formula; space group; system; theory; result
c-Si; -; Ni substitutional, defect charge -2, total spin 1, approximate point group C3v; HSE06 hybrid DFT; "net spin on all the Ni atoms 1.09 electrons; net spin on all the Si atoms 0.91 electrons"
wurtzite ZnO; P63mc; Ni on Zn's site, charge +1, spin 3/2, about C3v symmetry; r²SCAN on HSE06 geometries; "net spin on all the Ni atoms 1.98 electrons; net spin on all the O atoms 0.94 electrons; net spin on all the Zn atoms 0.08 electrons"